r2SCAN gives the (0001) surface of MgZr2 (R-3m) (remark: on the Zr side of (0001), with the saddle 0.68 eV below the gas) a barrier to splitting gaseous H2O in r2SCAN of 0.00 eV. r2SCAN gives the (102) surface of Co6Ge2B (Amm2) (remark: on the CoB side of (102), next to Co) a barrier to splitting gaseous H2O in r2SCAN of 0.33 eV, a barrier to splitting adsorbed H2O in r2SCAN of 0.80 eV, a transition-state energy for splitting H2O in r2SCAN of 0.328 eV and an energy of H2O's fragments side by side in r2SCAN of -0.42 eV. r2SCAN gives the (001) surface of V3PdCu (P4/nmm) (remark: on the Cu side of (001), next to Cu) a barrier to splitting gaseous H2O in r2SCAN of 0.33 eV, a barrier to splitting adsorbed H2O in r2SCAN of 0.89 eV, a transition-state energy for splitting H2O in r2SCAN of 0.326 eV and an energy of H2O's fragments side by side in r2SCAN of -0.65 eV. r2SCAN gives the (01-18) surface of CaHf3N4 (R-3m) (remark: on (01−18), with the saddle 0.62 eV below the gas) a barrier to splitting gaseous H2O in r2SCAN of 0.00 eV. r2SCAN gives the (010) surface of Sc6Zr2N (C2/c) (remark: on (010), with the saddle 0.94 eV below the gas) a barrier to splitting gaseous H2O in r2SCAN of 0.00 eV. r2SCAN predicts that the (010) surface of Hf8C4N3 (C2/m) (remark: on the Hf2CN side of (010), with the saddle 0.72 eV below the gas) has a barrier to splitting gaseous H2O in r2SCAN of 0.00 eV. r2SCAN gives a (001) slab of orthorhombic Ta$_5$MnRu$_6$ (Immm, orthorhombic) (remark: on the TaMnRu2 side of (001), with the saddle 0.80 eV below the gas) a barrier to splitting gaseous H2O in r2SCAN of 0.00 eV. r2SCAN gives a (001) slab of monoclinic La$_3$AsTe$_3$ (P2$_1$/m, monoclinic) (remark: on (001), O next to La, H to La and Te) a barrier to splitting gaseous H2O in r2SCAN of 0.11 eV. r2SCAN gives the (110) surface of Ru4Al3B2 (P4/mmm) (remark: on (110), with the saddle 0.30 eV below the gas) a barrier to splitting gaseous H2O in r2SCAN of 0.00 eV. r2SCAN predicts that a (110) slab of cubic Ir$_2$ZnSi (Fm$\bar{3}$m, cubic) (remark: on (110), O next to Si, H to Ir) has a barrier to splitting gaseous H2O in r2SCAN of 0.43 eV, a barrier to splitting adsorbed H2O in r2SCAN of 0.89 eV, a transition-state energy for splitting H2O in r2SCAN of 0.435 eV and an energy of H2O's fragments side by side in r2SCAN of -0.79 eV. r2SCAN gives a (01$\bar{1}$8) slab of rhombohedral Zr$_4$CN$_3$ (R$\bar{3}$m, rhombohedral) (remark: on (01−18), with the saddle 0.53 eV below the gas) a barrier to splitting gaseous H2O in r2SCAN of 0.00 eV. r2SCAN predicts that a (100) slab of cubic Nb$_6$InBi (Pm$\bar{3}$, cubic) (remark: on the Nb side of (100), with the saddle 0.71 eV below the gas) has a barrier to splitting gaseous H2O in r2SCAN of 0.00 eV. r2SCAN gives a (10$\bar{2}$) slab of monoclinic Ta$_6$W$_3$Ru (P2$_1$/m, monoclinic) (remark: on (10−2), with the saddle 0.54 eV below the gas) a barrier to splitting gaseous H2O in r2SCAN of 0.00 eV. r2SCAN gives a (001) slab of tetragonal Hf$_2$Ni$_2$Pd (P4/mbm, tetragonal) (remark: on the Hf side of (001)) a barrier to splitting gaseous H2O in r2SCAN of 0.00 eV. r2SCAN predicts that a (001) slab of orthorhombic La$_2$Cu$_2$Ga (Immm, orthorhombic) (remark: on (001), with the saddle 0.69 eV below the gas) has a barrier to splitting gaseous H2O in r2SCAN of 0.00 eV. r2SCAN predicts that a (110) slab of tetragonal YFe$_4$Al$_8$ (I4/mmm, tetragonal) (remark: on the Fe side of (110)) has a barrier to splitting gaseous H2O in r2SCAN of 0.00 eV. r2SCAN gives a (011) slab of Fe3C-type Pt$_3$Si (remark: on (011), with the saddle 0.04 eV below the gas) a barrier to splitting gaseous H2O in r2SCAN of 0.00 eV. r2SCAN gives the (111) surface of PrIn2Bi (P4/mmm) (remark: on (111), O next to Pr, H to In and Pr) a barrier to splitting gaseous H2O in r2SCAN of 0.31 eV, a barrier to splitting adsorbed H2O in r2SCAN of 1.03 eV and a transition-state energy for splitting H2O in r2SCAN of 0.313 eV. r2SCAN predicts that the (0001) surface of Ti3Al (P63/mmc) (remark: on (0001), with the saddle 0.87 eV below the gas) has a barrier to splitting gaseous H2O in r2SCAN of 0.00 eV. r2SCAN predicts that a (130) slab of orthorhombic Zr$_4$AlN$_2$ (Cmcm, orthorhombic) (remark: on (130), with the saddle 0.60 eV below the gas) has a barrier to splitting gaseous H2O in r2SCAN of 0.00 eV. r2SCAN predicts that a (100) slab of inverse perovskite Sc$_3$InN (remark: on the Sc2N side of (100), with the saddle 0.65 eV below the gas) has a barrier to splitting gaseous H2O in r2SCAN of 0.00 eV. r2SCAN predicts that a (110) slab of tetragonal TaNb$_2$Mo$_2$ (I4/mmm, tetragonal) (remark: on (110), with the saddle 0.49 eV below the gas) has a barrier to splitting gaseous H2O in r2SCAN of 0.00 eV. r2SCAN gives the (101) surface of Sc3NiGe2 (Pnma) (remark: on (101), with the saddle 1.03 eV below the gas) a barrier to splitting gaseous H2O in r2SCAN of 0.00 eV. r2SCAN gives a (210) slab of orthorhombic TiGe (Pnma, orthorhombic) (remark: on (210), with the saddle 0.05 eV below the gas) a barrier to splitting gaseous H2O in r2SCAN of 0.00 eV. r2SCAN gives a (310) slab of tetragonal YZr$_4$N$_4$ (I4/m, tetragonal) (remark: on (310), with the saddle 0.51 eV below the gas) a barrier to splitting gaseous H2O in r2SCAN of 0.00 eV. r2SCAN gives a (11$\bar{2}$0) slab of trigonal V$_2$Mn$_3$Ga (P$\bar{3}$m1, trigonal) (remark: on (11−20), with the saddle 0.32 eV below the gas) a barrier to splitting gaseous H2O in r2SCAN of 0.00 eV. r2SCAN gives a (111) slab of cubic Zr$_4$Ni$_2$N (Fd$\bar{3}$m, cubic) (remark: on the ZrNi side of (111), with the saddle 0.98 eV below the gas) a barrier to splitting gaseous H2O in r2SCAN of 0.00 eV. r2SCAN predicts that a (11$\bar{2}$3) slab of rhombohedral V$_3$N$_2$ (R$\bar{3}$c, rhombohedral) (remark: on (11−23), with the saddle 1.00 eV below the gas) has a barrier to splitting gaseous H2O in r2SCAN of 0.00 eV. r2SCAN predicts that the (111) surface of Mn23B6 (Fm-3m) (remark: on the second side of (111), with the saddle 0.22 eV below the gas) has a barrier to splitting gaseous H2O in r2SCAN of 0.00 eV. r2SCAN predicts that the (01-12) surface of Mn12Ge5 (R32) (remark: on the first side of (01−12), with the saddle 0.25 eV below the gas) has a barrier to splitting gaseous H2O in r2SCAN of 0.00 eV. r2SCAN predicts that the (100) surface of In3TeS3 (I-43m) (remark: on (100), O next to In, H to Te) has a barrier to splitting gaseous H2O in r2SCAN of 0.65 eV. r2SCAN predicts that a (110) slab of tetragonal Ga$_2$GeTe (I$\bar{4}$2d, tetragonal) (remark: on (110), O next to Ga, H to Ge) has a barrier to splitting gaseous H2O in r2SCAN of 0.07 eV, a barrier to splitting adsorbed H2O in r2SCAN of 0.82 eV, a transition-state energy for splitting H2O in r2SCAN of 0.07 eV and an energy of H2O's fragments side by side in r2SCAN of -1.00 eV.